Simulation summary

reaction CH3C(O)OOH + Si(OH)2(CH3)(OSiH3) → CH3COOH + Si(OH)2(OCH3)(OSiH3) in aqueous solution, 1 M undissociated species in pure water, implicit solvent only by ωB97M-V/C-PCM//B3LYP-D4 (remark: checked against only a few measurements) → Gibbs free energy of reaction at 25 °C -329.9 kJ mol⁻¹
ordered Hf0.5Zr0.5O2 (space group P21, No. 4), Pt incorporated on the Zr sublattice, ordered alloy, under the most favorable growth conditions for the defect, Δμ_Pt = 0 eV and Δμ_Zr = -9.04 eV relative to the elemental phases by r²SCAN with HSE06 band edges (remark: not checked against measurements) → E_f(q = -3, EF = E_VBM) 11.93 eV, E_f(q = -4, EF = E_VBM) 15.40 eV, defect formation enthalpy with the Fermi energy at midgap 1.51 eV
the aqueous oxidation of the Ge-Si bond of Ge(SiH3)(OH)2-SiH3 (a cluster model of SiGe) by HO2⁻, no further explicit waters, etchant at 1 mol/L, multistep oxidation by PBE0-D3(BJ)/SMD//B3LYP-D4 (remark: this method missed its lab check; with so few waters the separated reactants lie too high, so the etchant seems too reactive) → Gibbs free energy of the first transition state (Si-O bond formation) relative to the separated reactants at 25 °C -0.6 kJ mol⁻¹
interstitial H near the interface of HfO2/SiO2 on Si(001), 4.8 Å into the amorphous HfO2 from interface 2, the first interface of SiO2 with HfO2, bonded to 1 O at charge +1, bonded to 3 Hf at charge -1 by r2SCAN (remark: one site in one model; shallow levels aren't counted) → Fermi-level-independent charge state within the band gap of Si -1 e
clean (-111) face of HfO2 in the monoclinic phase, surface Hf atom (bonded to 5 O, and to N of the adsorbate; 1.1 Å below the adsorbate-free surface's top heavy atom) beside the adsorbed product of the step Hf(NMe2)3* → Hf(NMe2)2* + NMe2* (earlier: Hf(NMe2)4 dissociates at its bond to NMe2), coverage 0.76 × 10¹⁴ cm⁻² by PBEsol ΔSCF on r²SCAN+rVV10 geometries (remark: its lab check passed, but had no case like this; the product may have lower forms; less sure for a transition metal in a compound) → Hf 4f7/2 relative binding energy (substrate line set to zero) -0.03 eV
the gas-phase protolysis BCl3 + HBr → BBrCl2 + HCl by transition-state theory with Eckart tunneling on PW6B95-D3(BJ)//ωB97X-D3(BJ) (remark: the same calculation in ωB97M-V missed its lab check on rates) → base-10 logarithm of the limiting high-pressure rate constant k∞ in cm³ molecule⁻¹ s⁻¹ at 100 °C -26.0, base-10 logarithm of the limiting high-pressure rate constant k∞ in cm³ molecule⁻¹ s⁻¹ at 200 °C -23.2, base-10 logarithm of the limiting high-pressure rate constant k∞ in cm³ molecule⁻¹ s⁻¹ at 300 °C -21.3, base-10 logarithm of the limiting high-pressure rate constant k∞ in cm³ molecule⁻¹ s⁻¹ at 400 °C -19.9
InGaZnO4 (amorphous, quench rate = 3 K/ps), O atom (bonded to 3 In and 1 Ga; 3.21 Å from the defect) at interstitial H (charge -1; as H on metal; nearest metals In at 1.8 Å, Zn at 2.5 Å, Ga at 2.9 Å, In at 3.1 Å and Ga at 3.1 Å) by r2SCAN (remark: not checked against measurements; a learned potential made the glass; usually not the lowest form at this charge; includes a lasting rearrangement of the glass; without the cell's charged background, about 0.2 eV higher per unit of positive charge; with the core hole its sign may differ) → initial-state O 1s core-level binding energy shift relative to the O average in the defect-free film 0.27 eV, initial-state O 1s core-level binding energy shift relative to the same atom in the defect-free structure -0.21 eV
solid Fe(C10H16N)2 (C10H16N has SMILES CC(C)(C)NCc1ccc[cH-]1), molecules packed in space group P21, Z(primitive) = 2 by rev-vdW-DF2 → average Fe–C bond length 2.041 Å, smallest intermolecular H–H separation 2.04 Å, shortest non-bonded C...H distance between molecules 2.74 Å, smallest intermolecular C–C separation 3.47 Å
reaction Al(EtCp)* → Al* + (EtCp)* on Al/Ru-terminated RuAl(110) by r²SCAN+rVV10//rev-vdW-DF2 (remark: the same calculation in rev-vdW-DF2 missed its lab check; the barrier may be too low, as DFT didn't follow the whole path; DFT didn't follow the whole path; the slab's lower magnetic state isn't used) → activation energy (Ea) relative to the adsorbed reactant state 0.73 eV, transition-state level on the energy profile, with the gas-phase reactant as zero -3.02 eV
wz-GaN:Zn,Sn with 8.33% Zn and 8.33% Sn as percentages of all cation sites, stress-free, Ga40Zn4Sn4N48 SQS supercell, one configuration by HSE06 on r²SCAN+rVV10 geometries (remark: this method missed its lab check) → calculated VBM–CBM gap (counting any defect levels) 2.31 eV
clean Si0.75Ge0.25(001)-2×1 slab, band of the antisymmetric P-H stretch of PH2 bonded to Si (one mode per cell) at the reacting site after the step PH3(g) → PH2* + H* (at the two atoms of one dimer (bare Si and bare Si)), lateral cell size 2.4 nm² by PBEsol (remark: the product may have lower forms) → mean internuclear distance r of the bonds taking part in the stretch 1.440 Å
CaF2 (111) surface, ligand transfer F* + HCl → Cl* + HF, which hands Cl to a top Ca atom (originally bonded to 7 F), lateral cell area of 1.52 nm² by rev-vdW-DF2//r²SCAN+rVV10 (remark: not checked against measurements) → ΔE_min of the bound states found relative to the separated reactants -0.75 eV, energy change from the most tightly bound state found to the separated products 0.64 eV
amorphous Si3N4 with 4.3 F and 4.3 NH per nm², etch step (*N)SiF3 + Cl(g) → *N• + SiClF3(g) (Cl• breaking the last Si-N back bond, from the Si side; once the site has reacted with 2 HF), starting geometry around one Si atom: Si-F bonds of 1.57, 1.58 and 1.58 Å, Si-N bond of 1.67 Å, in a cell of 1.16 nm² by rev-vdW-DF2//r²SCAN+rVV10 (remark: r2SCAN+rVV10 missed its lab check on barriers; a higher saddle may lie on the way; its edge-sharing tetrahedra may be unusually reactive; one patch of a glass that a learned potential made; one site of one small amorphous model; semilocal DFT tends to lower or remove radicals' barriers; the surface is metastable, as it has a lower form; without the halogen atom's spin-orbit coupling) → ETS − E_separated reactants -0.15 eV
4H-SiC, Ba incorporated on the C sublattice, 4H structure, defects on C(h) at 1 × 10²⁰ cm⁻³, charge +2, 2 unpaired spins, phonon scattering by carriers excluded, 300 K, BTE-RTA by HSE06 (partly with r²SCAN force constants) + T-matrix and Boltzmann transport (remark: the same calculation in r2SCAN missed its lab check on dopants that give free carriers; the defect's scattering is probably a little low; leaves out scattering by the defect's spin or reorientation; from a small supercell, whose images affect the defect strongly) → cut-off frequency below which phonon modes account for 50% of the lattice heat conduction 4.7 THz, phonon mean-free-path threshold below which 50% of heat conduction occurs 170 nm
diffusion of B along the Mo(110)–TiN(111) coincidence boundary, TiN being Ti-terminated, 14:13 coincidence cell, rotation angle 0.8°, TiN strained by 0.2% and -2.7% by r2SCAN (remark: this method missed its lab check; an idealized interface) → Arrhenius activation energy for diffusion along [-111], including any point-defect formation term 2.25 eV, Arrhenius activation energy for diffusion along [1-12], including any point-defect formation term 2.25 eV, activation energy in the easiest direction minus the bulk value 0.96 eV, lowest grain-boundary diffusion activation energy relative to bulk, including the segregation energy -0.98 eV
Hf0.5Zr0.5O2/SiO2 on Si(001), Zr atom (bonded to 7 O at 2.04 to 2.40 Å; 2.3 Å from the defect's centre; 3.0 Å into the amorphous Hf0.5Zr0.5O2 from the SiO2/Hf0.5Zr0.5O2 interface nearest the channel's lower face) at an O vacancy (charge +2; 2.8 Å into the amorphous Hf0.5Zr0.5O2 from the SiO2/Hf0.5Zr0.5O2 interface nearest the channel's lower face) in a stack by HSE06 (remark: one small model of the interface; atoms move off their sites; the defect has rebonded away from its first site) → ground-state IAO charge of Zr 1.66 e